With Boltzmann equation in r2SCAN+U, we obtain for ZnNiP2O7 (space group P21/c) (remark: without scattering by spins) a κ_L,max/κ_L,min at 300 K from the r²SCAN+U phonon BTE of 1.56, a lowest directional κ_L at 300 K (r²SCAN+U) of 2.90 W m-1 K-1 and a r2SCAN+U BTE lattice thermal conductivity κ_lat at 300 K, averaged over x, y and z of 3.50 W m-1 K-1.

With Boltzmann equation in r2SCAN+U, we obtain for Mg₃₀CoTiO₃₂ (space group P4/mmm, tetragonal) (remark: without scattering by spins) a κ_L,max/κ_L,min at 300 K from the r²SCAN+U phonon BTE of 1.05, a κ_lat along the lowest-conductivity axis (T = 300 K, BTE, r²SCAN+U) of 25.96 W m-1 K-1 and an average lattice thermal conductivity at 300 K (r2SCAN+U) of 26.4 W m-1 K-1.